First-principles data

Within PBEsol, the (100) surface of Sc2Te3 (space group Fddd) (6.1 Å film) is found to have an electron affinity (EA) of 4.42 eV.
GdSeO3Cl(010) (space group Pnma) (3.5 Å thick layer) was studied in PBEsol+SOC, where its electron affinity (EA) equals 4.46 eV.
Rb2NaRhBr6(11-20) (space group P-3m1) (11.0 Å thick layer) was studied in PBEsol, where its electron affinity (EA) equals 4.38 eV.
Within TPSS, In2AlPAs2(100) (space group I-4m2) (4.2 Å thick layer) is found to have an electron affinity (EA) of 3.48 eV.